First-principles data

Crystal	Symmetry	Theory	Bulk elastic modulus [GPa]
CsCl-type LiHg	Pm-3m, #221	GGA-PBE	32